Ti3VN4 (space group Pm-3m), dilute As solute by r2SCAN meta-GGA (remark: it replaces N; with a chemical potential of -2.14 eV for the replaced atom) => E_sol relative to the pure solute element 3.75 eV
(10-11)-oriented rhombohedral Ba₃Gd₄O₉ surface (space group R32, rhombohedral), top layer O, then BaO by r2SCAN meta-GGA => energy of filled surface states above the top of the valence band 0.22 eV, onset of empty surface states below the bulk CB edge 0.45 eV, tensile surface stress τ averaged over in-plane directions 0.5 N/m
(100)-oriented tetragonal BaHfN₂ surface (space group P4/nmm, tetragonal), top layer BaHfN₂, then BaHfN₂ by r2SCAN meta-GGA => outward relaxation of surface Ba atoms relative to the slab center -0.06 Å, outward relaxation of surface Hf atoms relative to the slab center -0.12 Å
(0001)-oriented hexagonal C₆CoN₆Y surface (space group P6₃/mmc, hexagonal), top layer a half layer of Co, then 3 C, from the bulk band edges by r2SCAN meta-GGA => valence band maximum below the vacuum level 7.49 eV